First-principles data

[r²SCAN] NbCoRu2 (space group Amm2): energy of formation = -0.08 eV per atom
[r²SCAN] Mn2PdAl3 (space group P4/mmm): energy of formation = -0.50 eV per atom
[r²SCAN] Ba3WO6 (space group P-1): energy of formation = -2.90 eV per atom
[r2SCAN+U] NaLi2PuCl6 (space group R3): energy of formation = -2.20 eV per atom
[r2SCAN+U] CdNp4O12 (space group C2/m): energy of formation = -2.77 eV per atom
[r²SCAN] SrAgP (space group I4_1md): energy of formation = -0.83 eV per atom
[r2SCAN+U] MgMnSiO4 olivine: energy of formation = -2.85 eV per atom
[r2SCAN+rVV10] In4Bi (space group Cmce): energy of formation = 0.02 eV per atom
[r2SCAN+rVV10] C9H13N3OSSn (space group P2_1): energy of formation = -0.02 eV per atom
[r²SCAN] LiV4Ru5 (space group P4/mmm): energy of formation = -0.28 eV per atom
[r²SCAN] Tl3BiF6 (space group C2/m): energy of formation = -2.14 eV per atom
[r²SCAN] Na3B3O4(OH)4 (space group Cc): energy of formation = -1.99 eV per atom
[r²SCAN] ordered Zr0.75Ti0.25Mn2 (space group P1): energy of formation = -0.13 eV per atom
[r2SCAN+rVV10] Ba5RhP (space group P21/m): energy of formation = -0.50 eV per atom
[r2SCAN+U] Zn2NiPoO6 (space group C2/c): energy of formation = -1.23 eV per atom
[r²SCAN] La21Mn8Si7C12 (space group Fm-3m): energy of formation = -0.44 eV per atom
[r²SCAN] Ca3Pd (space group Pnma): energy of formation = -0.42 eV per atom
[r²SCAN] Ca2MgPt2 (space group Immm): energy of formation = -0.94 eV per atom
[r²SCAN] ZrTiSi (space group P4/nmm): energy of formation = -0.83 eV per atom
[r²SCAN] MgPd2Sb (space group P6_3/mmc): energy of formation = -0.58 eV per atom
[r2SCAN+rVV10] La6Ga2NF (space group Fm-3m): energy of formation = -1.20 eV per atom
[r²SCAN] Y2CuSn (space group Amm2): energy of formation = -0.55 eV per atom
[r²SCAN] BaNi2Sb2 (space group P2_1/m): energy of formation = -0.56 eV per atom
[r²SCAN] ThNi (space group Pnma): energy of formation = -0.39 eV per atom
[r2SCAN+U+rVV10] CoClF2 (space group P-1): energy of formation = -1.67 eV per atom
[r2SCAN+rVV10] SrLaCuTe3 (space group Cmcm): energy of formation = -1.46 eV per atom
[r²SCAN] Ni5RhZn6 (space group Cmmm): energy of formation = -0.29 eV per atom
[r²SCAN] Mg4PdAu3 (space group R-3m): energy of formation = -0.64 eV per atom
[r²SCAN] Sr3Ag3Sn8 (space group C2/m): energy of formation = -0.33 eV per atom
[r2SCAN+rVV10] Tl3TbBi2Te6 (space group C2/m): energy of formation = -0.64 eV per atom
[r²SCAN] CaPtAs2 (space group P2/m): energy of formation = -0.90 eV per atom
[r2SCAN+rVV10] Na5AsS4Cl2 (space group Amm2): energy of formation = -1.29 eV per atom